Simulation summary

Compound  Space group  Case  Method  Formation energy [eV per atom]
SbScSeTe2  -  sheet  LDA  -0.69
V₂TaMoC₄  C2/m  -  PBEsol  -0.40